Compound, Space group, Case, Method, N(E) within ~0.4 eV of E_F [states/eV per atom]
Hf2ZrTi3N6, #12, at 12 GPa, r²SCAN, 0.364